Computed values

* Co3Al(11-20) surface (P-6m2), t_film = 7.7 Å: GGA-PBEsol E_vac − EF 4.3 eV
* CaMgYZn(110) surface (P4mm), t_film = 10.1 Å: GGA-PBEsol E_vac − EF 3.2 eV
* YMn2PN(100) surface (Cmcm), t_film = 3.6 Å: r²SCAN+rVV10 E_vac − EF 3.8 eV
* CrAs2(010) surface (Cmc2_1), t_film = 22.7 Å: MS-B86bl E_vac − EF 4.8 eV
* Ti3InAl2(101) surface (P4/mmm), t_film = 8.4 Å: vdW-DF3-opt1 E_vac − EF 4.0 eV
* BaIrPtGa2 (P4/nmm), (100) surface, 10.9 Å film: HSE06 E_vac − EF 3.4 eV
* La3Cu4P4O2 (I4/mmm), (101) surface, 3.9 Å film: HSE06 (remark: doubtful) E_vac − EF 4.4 eV
* In3Se4 (R-3m), 2D sheet, layer count 1: r²SCAN+D3(BJ) (remark: doubtful) E_vac − EF 5.1 eV
* Cr2ZrS4(001) surface (C2/m), t_film = 16.2 Å: HSE06 E_vac − EF 4.7 eV
* LaScIn(100) surface (P4/nmm), t_film = 9.4 Å: r²SCAN+SOC E_vac − EF 3.0 eV
* TaPd2Cu(110) surface (P4/mmm), t_film = 8.0 Å: LDA E_vac − EF 4.9 eV
* Cu2PS4(101) surface (I-42m), t_film = 13.8 Å: LDA E_vac − EF 5.9 eV
* ZrGe3, film with its surfaces parallel to the (001) planes, thickness ≈ 10 Å, Sc substituted for the outermost Zr: GGA-PBEsol E_vac − EF 4.3 eV
* Cu2In2Sb (C2/m), (110) surface, 10.5 Å film: r²SCAN E_vac − EF 4.4 eV
* V5CoPt4(110) surface (P4/mmm), t_film = 7.5 Å: r²SCAN E_vac − EF 4.8 eV
* Ti4AlSnC2 (P-6m2), (11-20) surface, 6.2 Å film: GGA-PBEsol E_vac − EF 3.5 eV